Computed values

* gas-phase dissociative electron attachment e⁻ + Pt(MeCp)Me2(NH2) → Pt(MeCp)Me(NH2)⁻ + CH3: B2GP-PLYP-D3(BJ)//ωB97X-D3(BJ) (remark: not checked against measurements) thermochemical threshold at 0 K 0.51 eV
* otherwise uncovered Si0.5Ge0.5(001)-2×1, commensurate with the silicon lattice at −2.0% strain, reaction Si2H5* → SiH2* + SiH3* (decomposition of an adsorbed fragment; the group's SiH3 moves to a surface Si atom that is two bonds from its site, and its Si atom bonds to a surface Ge atom that is two bonds from its site) at the two atoms of one dimer (Si-Si2H5 and Si-H), A = 2.36 nm² per surface cell: RPBE//r2SCAN+rVV10 (remark: r2SCAN+rVV10 missed its lab check on barriers; a lower path may exist; one random arrangement of the alloy; other bonds change too; the product isn't quite the equation's; the reference surface isn't in its lowest form) activation energy for the back reaction 0.29 eV
* transition state 1 in the aqueous-phase Si–N scission of the SiCN model cluster SiF3-NHCH3 by HF, 3 further explicit waters, etchant at 1 mol/L, associative path; at this point: Si-F forms and 2 H transfers: B3LYP-D4/C-PCM d(Si–N) for the bond to the leaving group 1.688 angstrom, absolute value of the imaginary frequency 156 cm-1, r(Si–F, forming) 2.343 angstrom, ∠(forming bond, bond to LG) 80 °
* initially bare monoclinic HfO2(-111), then modified (O replaced by S: 6.9 per nm²), recoil ejection of Hf from the surface, kick along the outward normal to the Hf atom, which has 5 Hf-S bonds to the surface and lies 1.21 Å below the highest atom, 1.31 nm² cell at 0 K: r2SCAN molecular dynamics (remark: not checked against measurements) estimated kinetic energy of outward center-of-mass motion of escaped HfS3 for a recoil of 16.09 eV 0.31 eV, estimated kinetic energy of outward center-of-mass motion of escaped HfS3 for a recoil of 16.97 eV 0.80 eV, estimated kinetic energy of outward center-of-mass motion of escaped HfS3 for a recoil of 23.3 eV 6.85 eV
* Al (Fm-3m), O-S pair (interstitial O and S off-centre on a vacant Al site), 108-site supercell, 2.79 Å apart, sharing no host neighbours, O beside 3 Al, S beside 3 Al: RPBE on rescaled r2SCAN geometries (remark: not checked against measurements; may include binding to the vacancy beside S) binding energy E_b (positive values indicate an attractive interaction) 0.126 eV
* Ir(111)-(2×2) with 0.25 ML of O in fcc sites, surface Ir atom (bonded to 9 Ir, and to N of the adsorbate; 1.1 Å below the adsorbate-free surface's top heavy atom) beside intact adsorbed tBuNH2, surface concentration Γ = 0.98 nm⁻²: RPBE ΔSCF on r2SCAN+rVV10 geometries (remark: its lab check passed, but had no case like this) Ir 4f7/2 core-level binding energy relative to E_F (calibrated against one experimental peak) 60.48 eV, binding energy offset of the iridium 4f7/2 photoemission peak from the substrate's own peak -0.33 eV
* reaction SiHCl3* → SiHCl2* + Cl* on Si-terminated tetragonal MoSi2(112) precovered with 1.8 C6H6 per nm², in-plane cell area 1.65 nm²: RPBE//rev-vdW-DF2 (remark: a lower path may have been missed; the saddle is mainly another motion than the bond's breaking; the reactant is unbound in this method, so this means little) activation energy from the adsorbed reactant 0.70 eV
* α-cristobalite SiO2 (101) face, 4.9 single silanols per square nanometre, after adding 1.2 HCl units per square nanometre, recoil ejection of H2O from the surface, outward momentum normal to the surface imparted to the entire H2O moiety, attached via 1 O–Si bond with its O lying 1.40 Å beneath the topmost atom, 1.63 nm² simulation cell, 0 K: DFT-r2SCAN (remark: not checked against measurements) energy to remove a neutral H2O fragment to infinity without any relaxation 6.22 eV
* zinc blende AlN with Sr on 8.33% of the cation sites and Sn on 8.33% of the cation sites, stress-free, one quasi-random Al40Sr4Sn4N48 cell: r2SCAN+rVV10 cell volume normalised by the number of cation sites 22.81 Å³
* amorphous InGaZnO_x (In/Ga/Zn molar ratio 1/4/1), Ga atom (bonded to 5 O; 3.75 Å from the defect) at interstitial H (charge +1; as a hydroxyl; nearest metals Ga at 2.3 Å, Zn at 2.3 Å, Ga at 2.4 Å, Ga at 2.5 Å and In at 2.8 Å): HSE06 on r2SCAN geometries (remark: such values missed their lab check; a learned potential made the glass) quadrupole interaction constant C_Q of the ⁷¹Ga nucleus 13.6 MHz
* interstitial Cl in loosely packed, low-density amorphous InGaZnO4 (5.24 g/cm³), for E_F at the CB minimum and ½Cl2 as the reservoir, at the position where Cl settles at charge -1 as chloride, with bond distances of 2.52 Å to Zn and of 2.70 and 2.87 Å to In: HSE06 (relaxed in HSE06) (remark: a learned potential made the glass; not checked against measurements; one site in one model; includes a lasting rearrangement of the glass) formation energy of the defect in the -1 charge state -1.48 eV
* bare (10-10) face of AlN, C atom (in C2H6N; bonded to 3 H and N; C-N 1.45 Å) of reacted ZrCp(NMe2)3 (split into C9H17N2Zr (on Al and N) and C2H6N (on Al)), surface concentration Γ = 0.59 nm⁻²: PBEsol ΔSCF on r2SCAN+rVV10 geometries (remark: its lab check passed, but had no case like this; other products may be lower) C 1s core-level binding energy (CLBE, from the surface's pre-adsorption vacuum level, aligned to one measured peak) 289.98 eV
* Si-O bond breaking by H2O in the water-solvated Si(OSiH3)F2-OSiH3 cluster model of SiO2, 1 extra explicit H2O, pure water, associative mechanism: ωB97M-V/C-PCM//B3LYP-D4 (remark: this method missed its lab check; the change with temperature is unreliable) per-bond log10 TST rate (rate in s⁻¹) in water alone at T = 80 °C -0.2, per-bond log10 TST rate (rate in s⁻¹) in water alone at T = 160 °C 0.6
* Ti(CH3NCH2)(N(CH3)2)Cl2 adsorbed on Si-terminated C49-TiSi2(021) (axes a < c < b): r2SCAN+rVV10//rev-vdW-DF2 (remark: the same calculation in rev-vdW-DF2 missed its lab check) ΔE_form, energy zero set by solid Ti and CH4, NH3, HCl and H2 gases -1.36 eV
* amorphous InGaZnO_x (In/Ga/Zn molar ratio 3/2/1), O atom (neighbours Ga at 1.83 Å (which has 4 O), Ga at 1.88 Å (4 O), Ga at 1.92 Å (5 O); 2.4 Å from the defect) at an O vacancy (charge 0; the missing O was bonded to 2 In and 2 Ga; nearest metals In at 1.9 Å, Ga at 2.2 Å, In at 2.3 Å, Ga at 2.4 Å and In at 2.9 Å): r2SCAN with a full core hole (remark: such values missed their lab check; a learned potential made the glass) ΔE_onset (O K-edge XAS, relative to the same atom without the defect) 0.00 eV, O K-edge XAS centroid shift vs. the same atom in the defect-free structure -0.04 eV
* Ni(PF3)2 adsorbed on the (10-11) facet of Ni2Al3 with Al as the terminating layer: rev-vdW-DF2 d_min(Ni–Al), adsorbate Ni to surface Al 2.41 angstrom, d(Ni–P) in the adsorbate 2.07 angstrom, maximum F–P bond distance in the adsorbate 1.60 angstrom
* O2 Ru1 (P4_2/mnm, tetragonal), diffusion of interstitial Cl, parallel to [001], the direction of highest diffusivity, in 1 bar HCl + 1 bar H2, treated as a dilute solid solution with no compound phases, at equilibrium Cl replaces one O and pushes it off its site: RPBE + harmonic transition-state theory on rescaled r2SCAN geometries and vibrations (remark: not checked against measurements; run without spin, though r2SCAN would give the crystal moments; one saddle of the network is mostly a move of host atoms, with an assumed prefactor; an unconverged hop may be higher; reaching this path from the most stable site may cost more) log10 permeability in atoms/(m·s) at 100 °C -81.1, log10 permeability in atoms/(m·s) at 400 °C -37.4, log10 permeability in atoms/(m·s) at 800 °C -17.1
* cassiterite (SnO2), substitutional S impurity at the O site, charge state 0, defect concentration 1×10²⁰ cm⁻³, T = 300 K, within the RTA: HSE06 (partly with r2SCAN force constants) + T-matrix and Boltzmann transport (remark: the same calculation in r2SCAN missed its lab check) upper cutoff frequency for 50% of the cumulative phonon thermal conductivity 2.6 THz, cutoff phonon mean free path for 50% accumulation of κ_lat 78 nm
* amorphous InGaZnO_x (In/Ga/Zn molar ratio 2/1/3), O atom (neighbours Ga at 1.90 Å (which has 4 O), Zn at 2.04 Å (4 O), Zn at 2.19 Å (4 O), In at 2.21 Å (5 O); 2.19 Å from the defect) at an O vacancy (charge 0; the missing O was bonded to 3 In and 1 Zn; nearest metals In at 2.2 Å, In at 2.3 Å, Zn at 2.4 Å, Zn at 3.2 Å and Zn at 3.2 Å): HSE06 on r2SCAN geometries (remark: such values missed their lab check; a learned potential made the glass; it may ionize in a larger cell; includes a lasting rearrangement of the glass) ¹⁷O quadrupolar coupling constant C_Q -2.55 MHz, EFG asymmetry parameter η 0.86
* orthorhombic Hf0.5Zr0.5O2 between TiN(111) electrodes with 5.6 more O per nm², O atom (bonded to 2 Hf at 2.02 to 2.15 Å and 1 Zr at 2.03 Å; 3.1 Å from the defect's centre; 4.2 Å into the orthorhombic Hf0.5Zr0.5O2 from the electrode's outer plane that the polarization points away from) at Si on Zr's site (3.2 Å into the orthorhombic Hf0.5Zr0.5O2 from the electrode's outer plane that the polarization points away from) in a stack: PBEsol ΔSCF on r2SCAN geometries (remark: atoms' shifts narrowly missed their lab check; one small model of the interface; the oxide has a head-to-head domain wall; the shift's zero is unsure by a few tenths of an eV) O 1s core-level shift vs. the average line 3–5.5 Å from the metal in pristine orthorhombic Hf0.5Zr0.5O2 -0.60 eV, initial-state part of the O 1s shift (relative to the mean line 3 to 5.5 Å from the metal in the orthorhombic Hf0.5Zr0.5O2 without the defect) -0.72 eV, final-state (screening) part of the O 1s shift (relative to the mean line 3 to 5.5 Å from the metal in the orthorhombic Hf0.5Zr0.5O2 without the defect) 0.12 eV
* cubic BN, N on the B site, q = -1, S = 1/2, approximate Cs symmetry: DD-PBE0 on HSE06 geometries summed spin population Σρ(B) 0.03 electrons, summed spin population Σρ(N) 0.97 electrons
* bare Si(111) reconstructed 2×2 with adatoms and rest atoms, Al atom (in CH3AlCl; bonded to C and Cl, and to 2 Si of the surface) of reacted AlMe2Cl (split into CH3AlCl (on Si) and CH3 (on Si)), surface concentration Γ = 0.65 nm⁻²: PBEsol ΔSCF on r2SCAN+rVV10 geometries (remark: not checked against measurements; the real surface's full reconstruction is left out; other products may be lower) Al 2p3/2 XPS chemical shift vs. gas-phase Al(CH3)2Cl (its Al bonded to 2 C and Cl) -2.21 eV
* reorganized form of the bare monoclinic ZrO2 (001) facet after HCl adsorption to a coverage of 5.6 nm⁻², removal of one surface atom as H2O(g), surface area of 1.07 nm² per cell: rev-vdW-DF2//r2SCAN+rVV10 (remark: not checked against measurements; a rebuilt layer, which a real surface needn't reach; an upper bound) removal energy at the easiest site found, with any ligands taken from the surface 1.40 eV
* reaction Al(CH3CH(CH2)CH3)3* → Al(CH3CH(CH2)CH3)2* + CH3CH(CH2)CH3* on Al-terminated θ-CuAl2(001) precovered with 2.7 (Cp) per nm², in-plane cell area 1.83 nm²: harmonic transition-state theory on optB88-vdW//rev-vdW-DF2 (remark: the same calculation in rev-vdW-DF2 missed its lab check on clean surfaces' barriers; the barrier may be too high, as the path starts above the reactants' lowest state; a lower path, on which other bonds change too, may exist; may be too fast, as any rise to the separated fragments isn't counted) log10(k_1/s⁻¹), forward step, T = 200 °C -4.6, log10(k_1/s⁻¹), forward step, T = 300 °C -1.6, log10(k_1/s⁻¹), forward step, T = 400 °C 0.5, log10(s_r) at 300 °C, with s_r the reactive sticking coefficient without blocking by the layer -8.2